Computed values

formula	space group	system	theory	volume [Å³ per atom]
trigonal In2Ga2PSb3	#156	under biaxial strain of -2.4% in the (0001) plane	HSE	28.6